Simulation summary

| Compound | Space group | System | Theory | Result |
|---|---|---|---|---|
| MnV2O7 | C2 | - | r2SCAN+U | largest atomic moment 2.52 μB; magnetisation 0.00 T; lead of parallel spins over the best other order -2 meV per magnetic atom |
| VPS3 | C2/m | double counting: following, kelvin: 600 | PBEsol+DMFT at 600 K | magnetic ions' share of the states at the poorer edge of that gap 54 % |
| TlLaSe2 | R-3m | - | HSE06 under pressure (with r2SCAN+rVV10's cells and pressures) | least direct HSE06 gap's slope with the logarithm of the volume 1.93 eV |
| double perovskite Sr2YbRuO6 | - | - | r²SCAN | net moment 0.00 μB/atom |